DFT results

tetragonal AISe
functional: r2SCAN+rVV10
net magnetic moment: 0.0 μB per atom